First-principles data

Within rVV10+U, a sheet of PuI3 in Cmcm (1 layer) is found to have an electron affinity of 4.55 eV. A (0 1 0) slab of ZrLi2O3 in Cmmm, orthorhombic (4.7 Å thin film) was studied in HSE06, where its electron affinity equals 1.54 eV. Within PBEsol, the (010) surface of BeZnTe2 in Pna21 (12.4 Å film) is found to have an electron affinity of 3.28 eV. A (1 0 1) slab of CuScOS in P4/nmm, tetragonal (9.9 Å thin film) was studied in r²SCAN, where its electron affinity equals 3.00 eV.